[DFT-PBEsol] Be₄TeS₃ [P4̄3m]: highest Γ-point phonon frequency of the simulation cell = 661.0 cm⁻¹, mixing enthalpy with respect to F4̄3m BeTe and F4̄3m BeS = 84.34 meV atom⁻¹
[DFT (LDA)] Sr₂ClF₃ [Pn3̄m]: highest Γ-point phonon frequency of the simulation cell = 327.8 cm⁻¹